Calculated properties

When Pd_W at the 1/2⟨111⟩ screw dislocation in W (Im-3m) (b = 1/2⟨111⟩, line direction ⟨111⟩, defect spacing of 8.2 Å along the line) is calculated with DFT (PBEsol), the Pd nearest-neighbour distance in bulk is 2.75 Å and the Löwdin atomic charge on Pd (bulk) is 0.34 e.